Calculations on vacancy-assisted germanium migration in W₂C (P3̄1m) (substitutional on the W site, paired with V_W) with r2SCAN meta-GGA (remark: this method missed its lab check) yield an activation energy of diffusion at a fixed vacancy concentration of 1.78 eV.
With PBEsol on r2SCAN geometries, we obtain for vacancy-assisted nickel migration in Ta₂AlC (P6₃/mmc) (substitutional on the Al site, paired with V_Al) (remark: the same calculation in r2SCAN missed its lab check; a lower path may be missing) an activation energy of diffusion at a fixed vacancy concentration of 0.81 eV.
Calculations on vacancy-assisted manganese migration in RuTi (Pm3̄m) (substitutional on the Ti site, paired with V_Ti) with RPBE on r2SCAN geometries (remark: the same calculation in r2SCAN missed its lab check; may not be converged with the cell's size; an upper bound; a lower path may be missing) yield an activation energy of diffusion at a fixed vacancy concentration of 2.63 eV.
With PBEsol on r2SCAN geometries, we obtain for vacancy-assisted silicon migration in HfC (Fm3̄m) (substitutional on the Hf site, paired with V_Hf) (remark: the same calculation in r2SCAN missed its lab check; a lower path may be missing) an activation energy of diffusion at a fixed vacancy concentration of 2.30 eV.
Calculations on Ru migration by the vacancy mechanism in RhAl (Pm-3m) (on Rh's site, paired with a vacancy of Rh) with RPBE on r2SCAN geometries (remark: the same calculation in r2SCAN missed its lab check) yield an activation energy of diffusion at a fixed vacancy concentration of 3.75 eV.
With RPBE on r2SCAN geometries, we obtain for vacancy-assisted cadmium migration in RuSi (Pm3̄m) (substitutional on the Si site, paired with V_Si) (remark: the same calculation in r2SCAN missed its lab check; may not be converged with the cell's size) an activation energy of diffusion at a fixed vacancy concentration of 2.02 eV.
Calculations on vacancy-assisted lithium migration in Nb₂N (P3̄1m) (substitutional on the Nb site, paired with V_Nb) with RPBE on r2SCAN geometries (remark: the same calculation in r2SCAN missed its lab check) yield an activation energy of diffusion at a fixed vacancy concentration of 2.71 eV.
With RPBE on r2SCAN geometries, we obtain for vacancy-assisted calcium migration in TaSi₂ (P6₂22) (substitutional on the Si site, paired with V_Si) (remark: the same calculation in r2SCAN missed its lab check) an activation energy of diffusion at a fixed vacancy concentration of 0.61 eV.
With RPBE on r2SCAN geometries, we obtain for vacancy-assisted antimony migration in TiN (Fm3̄m) (substitutional on the N site, paired with V_N) (remark: the same calculation in r2SCAN missed its lab check) an activation energy of diffusion at a fixed vacancy concentration of 2.48 eV.
Calculations on vacancy-assisted nickel migration in OsAl (Pm3̄m) (substitutional on the Al site, paired with V_Al) with RPBE on r2SCAN geometries (remark: the same calculation in r2SCAN missed its lab check; an upper bound) yield an activation energy of diffusion at a fixed vacancy concentration of 3.44 eV.
Calculations on vacancy-assisted niobium migration in CuAl₂ (I4/mcm) (substitutional on the Al site, paired with V_Al) with PBEsol on r2SCAN geometries (remark: the same calculation in r2SCAN missed its lab check) yield an activation energy of diffusion at a fixed vacancy concentration of 0.69 eV.
With PBEsol on r2SCAN geometries, we obtain for vacancy-assisted zinc migration in IrAl (Pm3̄m) (substitutional on the Al site, paired with V_Al) (remark: the same calculation in r2SCAN missed its lab check; an upper bound) an activation energy of diffusion at a fixed vacancy concentration of 2.49 eV.
Calculations on vacancy-assisted iron migration in WSi₂ (I4/mmm) (substitutional on the W site, paired with V_W) with r2SCAN meta-GGA (remark: this method missed its lab check; may not be converged with the cell's size; an upper bound) yield an activation energy of diffusion at a fixed vacancy concentration of 6.99 eV.
Calculations on vacancy-assisted iridium migration in ZrSi₂ (Cmcm) (replacing Zr, paired with a vacancy on the Zr sublattice, axis lengths c < a < b) with optB86b-vdW on r2SCAN geometries (remark: the same calculation in r2SCAN missed its lab check; an upper bound) yield an activation energy of diffusion at a fixed vacancy concentration of 3.55 eV.
With PBEsol on r2SCAN geometries, we obtain for Au migration by the vacancy mechanism in WC (P-6m2) (on C's site, paired with a vacancy of C) (remark: the same calculation in r2SCAN missed its lab check; an upper bound) an activation energy of diffusion at a fixed vacancy concentration of 3.01 eV.
Calculations on vacancy-assisted platinum migration in TiB₂ (P6/mmm) (substitutional on the Ti site, paired with V_Ti) with RPBE on r2SCAN geometries (remark: the same calculation in r2SCAN missed its lab check; may not be converged with the cell's size) yield an activation energy of diffusion at a fixed vacancy concentration of 4.39 eV.
Calculations on vacancy-assisted osmium migration in Ni₂Al₃ (P3̄m1) (substitutional on the Al site, paired with V_Al) with RPBE on r2SCAN geometries (remark: the same calculation in r2SCAN missed its lab check) yield an activation energy of diffusion at a fixed vacancy concentration of 1.11 eV.
With RPBE on r2SCAN geometries, we obtain for vacancy-assisted tungsten migration in NbSi₂ (P6₂22) (substitutional on the Nb site, paired with V_Nb) (remark: the same calculation in r2SCAN missed its lab check) an activation energy of diffusion at a fixed vacancy concentration of 4.94 eV.
With optB86b-vdW on r2SCAN geometries, we obtain for La migration by the vacancy mechanism in TaN (P-6m2) (on Ta's site, paired with a vacancy of Ta) (remark: the same calculation in r2SCAN missed its lab check; may not be converged with the cell's size; a structure wasn't relaxed in its final electronic state) an activation energy of diffusion at a fixed vacancy concentration of 2.36 eV.
With r2SCAN meta-GGA, we obtain for vacancy-assisted calcium migration in Mo₃Al (Pm3̄n) (substitutional on the Mo site, paired with V_Mo) (remark: this method missed its lab check; an upper bound) an activation energy of diffusion at a fixed vacancy concentration of 2.71 eV.
With r2SCAN meta-GGA, we obtain for vacancy-assisted zirconium migration in Ni₃Si (Pm3̄m) (substitutional on the Ni site, paired with V_Ni) (remark: this method missed its lab check) an activation energy of diffusion at a fixed vacancy concentration of 0.67 eV.
Calculations on vacancy-assisted potassium migration in Ru₂Al₃ (I4/mmm) (substitutional on the Al site, paired with V_Al) with PBEsol on r2SCAN geometries (remark: the same calculation in r2SCAN missed its lab check; an upper bound) yield an activation energy of diffusion at a fixed vacancy concentration of 0.94 eV.
With RPBE on r2SCAN geometries, we obtain for vacancy-assisted nickel migration in NbC (Fm3̄m) (substitutional on the C site, paired with V_C) (remark: the same calculation in r2SCAN missed its lab check; the ideal crystal is unstable in this method) an activation energy of diffusion at a fixed vacancy concentration of 2.40 eV.
Calculations on vacancy-assisted lanthanum migration in NbB₂ (P6/mmm) (substitutional on the Nb site, paired with V_Nb) with optB86b-vdW on r2SCAN geometries (remark: the same calculation in r2SCAN missed its lab check) yield an activation energy of diffusion at a fixed vacancy concentration of 5.65 eV.